Computed values

Cu2SiSe2Te (Imm2) by GGA-PBEsol -> average volume per atom 21.9 Å³ per atom
SrScSb (I4/mmm) by SG4 -> average volume per atom 29.4 Å³ per atom